rocksalt scandium monosulfide, Te at the S position, 1 in 16 | HSE06 | average DOS within approximately ±0.4 eV of the Fermi level 0.442 states/eV per atom
Nb₅Ir₇ in Pmm2, neutral Nb vacancy (site 1 of 3), 24-atom cell | r²SCAN+SOC | average DOS within approximately ±0.4 eV of the Fermi level 0.743 states/eV per atom
TiMo2TaS8 in P-6m2, Se substituting for S (site 1 of 4), 12.5% Se | r²SCAN+SOC | average DOS within approximately ±0.4 eV of the Fermi level 0.300 states/eV per atom
Ti₃Mo₁₃ in Amm2, Zr at the Ti position (next to 12 Mo and 2 Ti), 1 in 6 | HSE06 | average DOS within approximately ±0.4 eV of the Fermi level 0.515 states/eV per atom
IrCoNi2Al4 in R-3m | r²SCAN | average DOS within approximately ±0.4 eV of the Fermi level 0.360 states/eV per atom | degree of spin polarisation around EF -18.29 % | maximum site-projected spin moment 1.263 Bohr magnetons
LiRaAgAs2 in I-4m2, neutral Ra vacancy, 25-atom cell | r²SCAN | average DOS within approximately ±0.4 eV of the Fermi level 0.244 states/eV per atom
Ti₃Ga₅ in Pmmm | r²SCAN+rVV10 | average DOS within approximately ±0.4 eV of the Fermi level 0.476 states/eV per atom
Ti2Nb2CN3 in P4mm, neutral Nb vacancy (next to 4 C and 2 N), 32-atom cell | HSE06 | average DOS within approximately ±0.4 eV of the Fermi level 0.344 states/eV per atom
Ca₃As₂P in P6̄2m, neutral P vacancy, 36-atom cell | PBEsol | average DOS within approximately ±0.4 eV of the Fermi level 0.148 states/eV per atom
ordered Ta₀.₅Nb₁.₅C in Pmn2₁, neutral Nb vacancy (site 1 of 3), 24-atom cell | mBEEF | average DOS within approximately ±0.4 eV of the Fermi level 0.498 states/eV per atom
CuZn₂GaSe₄ in R3m, neutral Ga vacancy, 32-atom cell | BEEF-vdW | average DOS within approximately ±0.4 eV of the Fermi level 0.304 states/eV per atom
Ti₅Al₂C₃ MAX phase, Na at the Ti position (site 3 of 3), 1 in 20 | SOGGA | average DOS within approximately ±0.4 eV of the Fermi level 0.419 states/eV per atom